| compound | symmetry | system | functional | average DOS within approximately ±0.4 eV of the Fermi level [states/eV per atom] |
|---|---|---|---|---|
| BaPd5Au7 | C2 | neutral Au vacancy (V_Au) (next to 7 Au, 1 Ba and 6 Pd), 26 atoms per supercell | DFT-HSE06 | 0.336 |